{"formula": "3C-SiC (F-43m) with Al on 3.12% of the Si sites (1.5×10²¹ cm⁻³)", "case": "periodic array of neutral dopants, at the undoped r2SCAN lattice, no spin-orbit coupling", "xc": "TASK on r²SCAN geometries", "remark": "not checked against measurements", "computed undoped host band gap [eV]": 1.990}
{"formula": "low-density a-InGaZnO4 model with ρ = 5.53 g·cm⁻³", "case": "Zn atom (bonded to 4 O at 1.88 to 2.27 Å), defect-free, quenched sample 5", "xc": "HSE06 on r²SCAN geometries", "remark": "such values missed their lab check; a learned potential made the glass", "C_Q(⁶⁷Zn) [MHz]": 36.7}
{"formula": "layer of adsorbed CHC on silicon-terminated NbSi2 (10-12)", "case": "1.53 nm² cell", "xc": "rev-vdW-DF2", "remark": "the surface itself rearranges; at best metastable in rev-vdW-DF2; lies above a mixture of thinner and denser layers in rev-vdW-DF2", "eΦ at an adsorbate coverage of 11.7 per nm² [eV]": 3.70, "mean atoms-in-molecules (Bader) net charge per adsorbate at 11.7 per square nanometre [e]": -1.74}
{"formula": "CH2CHCH2O adsorbed on Ru(0001)", "xc": "RPBE//rev-vdW-DF2", "remark": "the same calculation in rev-vdW-DF2 missed its lab check", "formation energy w.r.t. CH4(g) + H2O(g) + H2(g) [eV]": 3.69}
{"formula": "Si (Fd-3m) with B on 3.12% of the Si sites (1.5×10²¹ cm⁻³)", "case": "periodic array of neutral dopants, at the undoped r2SCAN lattice", "xc": "r²SCAN", "mean linear strain ε_lin if the fixed-cell constraint were released [%]": -0.909, "linear lattice strain per unit dopant concentration [Å3]": -5.87}
{"formula": "Al3Sc", "sg": "Pm-3m, #221", "case": "Ti solute atom at an Sc lattice site, coherent TB on (111),", "xc": "RPBE on r²SCAN geometries", "remark": "not checked against measurements; the reference site may not be converged", "E_seg at the site nearest the fault plane, negative for binding [eV]": 0.037, "segregation energy at the lowest-energy site near the fault (negative = bound) [eV]": 0.030}
{"formula": "wurtzite ZnO", "sg": "P63mc", "case": "Se on O's site", "xc": "r²SCAN", "Bader charge on Se for defect charge state q = +2 [e]": -0.11, "Bader charge on Se for defect charge state q = 0 [e]": -0.87}
{"formula": "single Cr atom on a freestanding h-BN sheet, one layer thick, with one B atom removed", "xc": "r²SCAN+rVV10", "remark": "this method missed its lab check", "E_ads at the most favorable site, referenced to the isolated atom, positive for binding [eV]": 9.15, "penetration transition-state energy vs. free atom [eV]": -7.50, "adsorption energy at the most stable site relative to bulk Cr, negative if more stable than the bulk [eV]": -5.40, "ΔETS for passing through the sheet (ref. bulk Cr) [eV]": -3.75, "most favorable site energy, adatom on the perfect sheet as reference [eV]": -8.89, "saddle-point energy for permeation through the sheet, relative to an adatom on the pristine sheet [eV]": -7.24}
{"formula": "CF4 adsorbed on hydroxylated bixbyite Y2O3(111), with 3.1 bridging OH per nm²", "case": "coverage 0.52 per nm², intact", "xc": "rev-vdW-DF2//r²SCAN+rVV10", "remark": "not checked against measurements", "binding energy to the surface (negative if bound) [eV]": -0.24}
{"formula": "vacant O site near the boundary between non-crystalline La2O3 and non-crystalline SiO2", "case": "6.1 Å into the amorphous La2O3 from interface 1, total charge +1, reaction: H in the O vacancy → the vacancy + H on a nearby anion", "xc": "HISS + transition-state theory with a kT/h prefactor", "remark": "one path at one site in one model; may include a change elsewhere in the stack; a lower spin state wasn't relaxed; not checked against measurements", "log10(kf/s⁻¹) with zero-point energy correction at 125 °C": -18.9, "log10(kf/s⁻¹) with zero-point energy correction at 400 °C": -5.7, "common logarithm of the zero-point-corrected back-reaction rate in s⁻¹ at 125 °C": 4.0, "common logarithm of the zero-point-corrected back-reaction rate in s⁻¹ at 400 °C": 7.9}
{"formula": "the aqueous conversion of [ScCl(OH)(H2O)4]⁺ (octahedral, singlet) to [ScCl(OH)(H2O)5]⁺ (pentagonal bipyramidal, singlet)", "case": "balanced by liquid water", "xc": "LC-ωPBE-D3(BJ)/SMD//B3LYP-D4 with no outer waters", "remark": "not checked against measurements", "ΔG°(25 °C) [kJ/mol]": 23.5}
{"formula": "the gas-phase reaction TiCpCl3 → TiCl3 + Cp", "xc": "a collision-limit estimate on r²SCAN-D4//PBE0-D3(BJ) with Lindemann falloff", "remark": "not checked against measurements", "log k upper limit (base 10, k in s⁻¹) at 300 °C and 100 Pa N2": -9.1}
{"formula": "amorphous Al2O3 with 7.2 OH per nm²", "case": "reaction [C6H5O]* + MoO2Cl2 → Cl* + [C6H5O]MoO2Cl at a full inhibitor layer of phenol (bound by phenol + OH* → C6H5O* + H2O; 3.6 per nm²), 1.11 nm² cell", "xc": "HSE06-D3(BJ)//r²SCAN+rVV10", "remark": "not checked against measurements; from a constrained structure, not a true saddle; one patch of a glass that a learned potential made; the products lie above the transition state; the slab has a lower form", "apparent activation energy relative to the separated reactants [eV]": 0.12}
{"formula": "NiSi2", "case": "(112) surface, fluorite structure, unreconstructed, terrace ending in a whole Si-Ni-Si layer, vicinal to (111), third lowest-energy edge termination in PBEsol at midway chemical potentials, whose least coordinated atom is Ni with 4 neighbours, with 1 fewer Si atom per period than the crystal and its terraces would have", "xc": "GGA-PBEsol", "remark": "not checked against measurements", "surface formation energy (chemical potentials midway between the pure elements' limits) [J/m²]": 1.6}
{"formula": "bare (001) face of TiSi2 in the C54 structure (Strukturbericht notation)", "case": "MoO2Cl2 adsorbed on a full inhibitor layer of 3-hexyne (bound by hexyne → C6H9* + H*; 2.6 per nm²), less one molecule per cell,, 1.57 nm² cell, gas at 10 Pa", "xc": "transition-state theory on rev-vdW-DF2//r²SCAN+rVV10", "remark": "not checked against measurements; its electronic state is in doubt; the slab has a lower form; with estimated vibrations", "log10 of the equilibrium fractional coverage of the molecular (non-dissociated) precursor state at 400 °C, ignoring its reactions": 0.0}
{"formula": "gas-phase dissociative electron attachment e⁻ + MoO2MeCl → MoO2Cl + CH3⁻", "xc": "CCSD(T)//ωB97X-D3(BJ)", "remark": "not checked against measurements; some of this molecule's thresholds have a large triples correction", "reaction threshold energy from thermochemistry at 0 K [eV]": 2.92}
{"formula": "CH3C(CH2)OH* → CH3C(CH)OH* + H* on Al/Co-terminated CoAl(110)", "xc": "RPBE//rev-vdW-DF2", "remark": "not checked against measurements", "reaction energy with each species adsorbed separately [eV]": -0.33}
{"formula": "Si(100)-(2×1), with one H on each dimer atom", "case": "etch step (*Si)SiH3 + H(g) → *Si• + SiH4(g) (H• breaking the last Si-Si back bond; once the site has reacted with 2 H2), 1.18 nm² cell", "xc": "RPBE//r²SCAN+rVV10", "remark": "not checked against measurements", "energy of reaction between the separated reactants and the separated products [eV]": -1.94, "energy change from the separated reactants to the products as adsorbed, desorption not included [eV]": -1.75, "energy of the desorbed gaseous product relative to its adsorbed state [eV]": -0.20}
{"formula": "pair of neutral Sn and Hg atoms in vacuum", "case": "lowest electronic state found, classical scattering by the repulsive part of the potential, by centre-of-mass energy", "xc": "scalar-relativistic PBE0", "remark": "not checked against measurements", "momentum-transfer cross section at 100 eV [Å²]": 5.86, "momentum-transfer cross section at 300 eV [Å²]": 3.87, "momentum-transfer cross section at 1000 eV [Å²]": 2.23, "momentum-transfer cross section at 3000 eV [Å²]": 1.25}
{"formula": "gaseous TiBr2", "case": "name: titanium dibromide", "xc": "ωB97M-V without VV10//ωB97X-D3(BJ)", "remark": "not checked against measurements", "mean static electronic polarizability ⟨α⟩ [Å3]": 12.0}
{"formula": "Al2O3/SiO2 on Si(001)", "case": "mean line of the regular O atoms inside the amorphous Al2O3 in a stack", "xc": "PBEsol on HSE06 geometries", "remark": "one small model of the interface", "standard deviation of per-atom O 1s shifts in the initial-state approximation [eV]": 0.40}
{"formula": "the transition state of the gas-phase protolysis TaCl5 + N2H4 → Ta(NH2NH)Cl4 + HCl", "case": "singlet path, step 1 of 2", "xc": "ωB97X-D3(BJ)", "H–Cl separation for the bond created by the reaction [Å]": 1.99, "H-Cl MBO (bond formed on reaction)": 0.25}
{"formula": "amorphous indium-zinc oxide (1:1 In:Zn)", "case": "In atom (bonded to 5 O; 3.46 Å from the defect) at an O vacancy holding one H (charge +1; as H on metal; the missing O was bonded to 3 In and 1 Zn; nearest metals Zn at 2.0 Å, In at 2.2 Å, In at 2.2 Å, In at 2.7 Å and Zn at 3.3 Å)", "xc": "r²SCAN", "remark": "such values missed their lab check, which had only other elements; a learned potential made the glass", "¹¹⁵In quadrupolar coupling constant C_Q [MHz]": 228, "quadrupole asymmetry parameter η": 0.17}
{"formula": "amorphous SiN:H network in which H makes up 20% of the atoms (Si44N62H26 cell)", "case": "one N2 molecule", "xc": "transition-state theory on PBE0-D3(BJ) on r²SCAN+rVV10 geometries", "remark": "not checked against measurements; the glass is a bond-switching model; for the intact gas, which may also react with the glass; uncertain by an order of magnitude or more; a real film may be far more permeable", "log10 P (P in mol m⁻¹ s⁻¹ Pa⁻¹, dilute gas, 25 °C, median of 5 cells)": -64.4, "log10 P (P in mol m⁻¹ s⁻¹ Pa⁻¹, dilute gas, 200 °C, median of 5 cells)": -46.4, "log10 P (P in mol m⁻¹ s⁻¹ Pa⁻¹, dilute gas, 400 °C, median of 5 cells)": -37.2}